Simulation summary

(100) Ta$_3$Mo$_8$ surface in #12, 11.3 Å thick layer
functional: HSE06
calculated band gap: 0.00 eV

(11$\bar{2}$0) KCdBiCl$_6$ surface in #149, 10.4 Å thick layer
functional: HSE06
VBM depth below vacuum: 7.96 eV